Simulation summary

| formula | symmetry | case | method | remark | result |
|---|---|---|---|---|---|
| ZnCd3S4 | P-43m | - | r2SCAN | - | ⟨ε_∞⟩ 5.511; direction-averaged n(0) 2.348; optical birefringence (extraordinary minus ordinary) 0.000 |
| MoPt5 | Cmmm | - | r2SCAN | - | E_form -0.2 eV per atom |
| Nb1 Ni3 | Pmmn | uniaxial strain ε = -1% along [010] | v2-sregTM | - | D(E) averaged from about 0.2 eV below to about 0.2 eV above E_F 0.643 states/eV per atom |
| ordered CdS0.5Se0.5 | I4_1/amd | 2 GPa | SevenNet-l3i5 (machine-learned potential) | without LO-TO splitting | highest Γ-point phonon frequency 237 cm-1 |